First-principles data

[DFT-PBEsol] Mo3MnAl2 (P4mm), (110) surface, 8.7 Å film (remark: doubtful): vacuum work function = 4.82 eV
[DFT-PBE] (010) alpha-ZrSi surface, 3.8 Å thick: vacuum work function = 3.97 eV
[DFT-PBE] HfTiGe2Si2 (F222), (110) surface, 6.5 Å film: vacuum work function = 4.51 eV
[DFT (r2SCAN)] (010) LuRuB₄ surface (Pbam), 11.4 Å thick: vacuum work function = 4.53 eV
[DFT (r2SCAN)] LiRhAl2 (Fm-3m), (110) surface, 10.6 Å film: vacuum work function = 4.34 eV
[DFT (r2SCAN)] (001) orthorhombic NiSi surface (Pnma), 11.0 Å thick: vacuum work function = 4.48 eV [measured: NiSi (Pnma): work function 4.82 eV]
[DFT-PBE] (100) MoSi2-type Hf₂Cu surface, 4.7 Å thick: vacuum work function = 3.60 eV
[DFT (r2SCAN)] (100) ordered Ta₀.₅Nb₀.₅Te₄ surface (P422), 19.4 Å thick: vacuum work function = 4.83 eV
[DFT-PBE] (001) rock-salt HfC surface (Fm3̄m), 20.7 Å thick: vacuum work function = 4.22 eV [measured: HfC (Fm-3m): work function 3.4 eV]
[rev-vdW-DF2] TaTi (Pm-3m), (110) surface, 9.3 Å film: vacuum work function = 4.71 eV
[DFT-PBE] (100) NbReSi₄ surface (C2/m), 4.0 Å thick: vacuum work function = 4.51 eV
[DFT (LDA)] (110) CrS₂ surface (I4̄2d), 5.4 Å thick (remark: doubtful: the cells may differ in a second way, such as a distortion that only some of them made, so their differences needn't come from the stated change): vacuum work function = 6.07 eV
[DFT-PBE] (010) ordered NbAs₀.₅P₀.₅ surface (Pc), 9.6 Å thick: vacuum work function = 3.97 eV
[DFT (r2SCAN)] ordered PtSe₁.₅Te₀.₅ (P3m1), 2D sheet, 2-layer stack (remark: doubtful): vacuum work function = 5.34 eV
[DFT-PBEsol] (100) Ti₃Nb surface (I4/mmm), 5.9 Å thick: vacuum work function = 4.14 eV
[DFT (r2SCAN)] ZrPt₂Se₃Te₃, Sb on the Se site (next to 2 Pt and 1 Zr) in a sheet, 16.7% Sb doping (remark: doubtful): vacuum work function = 4.89 eV